DFT results

1. PbSe (Pm-3m): r2SCAN Fermi-surface average of vF 4.536 10⁵ m/s
2. sinoite (Si2N2O), +3% equibiaxial strain in (001), other strain components zero: MACE-MPA-0 (machine-learned potential) (remark: without LO-TO splitting) highest optical phonon frequency at Γ 956 cm^-1
3. TiWCoAl3 (Amm2): SevenNet-0 (machine-learned potential) (remark: doubtful: it relaxed to a cell whose proportions differ from the given one's by over 8%) bulk modulus B 162 GPa
4. SnGeSi2O8 (Imm2): HSE06@PBE calculated VBM–CBM gap 4.6 eV
5. ScAlN2 (P4/mmm): PBEsol V/N 10 A^3/atom
6. Tb2Fe2Cd (P4/mbm): PBE E_f -0.1 eV atom⁻¹
7. InI, sheet, +1.6% biaxial strain in its plane: PBEsol mean nearest-neighbour distance 3.150 Å, distance between the outermost atomic planes 3.386 Å, smallest first-neighbour distance of indium 3.150 Å, longest In–neighbour distance in the first coordination sphere 3.433 Å
8. Li2ZrWO6 (P4/m): r2SCAN+rVV10 elastic tensor component C33 480.6 GPa, elastic tensor component C44 58.76 GPa
9. MnRh2Lu (Fm-3m): PBEsol magnetization M 1.1 μB/atom
10. fluorite IrO2: LDA (remark: doubtful: it includes the strain energy of another functional's geometry) relative energy E_rel (reference: Pa-3 structure) 368.6 meV/atom
11. In4Ga3As3Sb4 (Cm): WC (remark: doubtful: it includes the strain energy of another functional's geometry) E_f -0.1 eV atom⁻¹
12. YHfCoNi (Pmc21), +2.4% uniaxial strain along [100], other dimensions held: SCAN calculated VBM–CBM gap 0.0 eV
13. InGaSe3 (P63/mmc), in the InGaS3 lattice: SevenNet-0 (machine-learned potential) (remark: without LO-TO splitting) highest optical phonon frequency at Γ 315 cm^-1
14. Zr2N2O (I4/mmm), external pressure of 1.5 GPa: PBEsol lowest Γ-point phonon frequency excluding acoustic modes (imaginary reported as negative) 152.9 cm^-1
15. PbO, two-dimensional (2D) nanosheet, biaxial in-plane strain ε = +1%: PBEsol electron affinity χ 2.2 eV
16. NbP (I41md), +1% uniaxial strain along [001]: PBEsol average transverse strain -0.275 %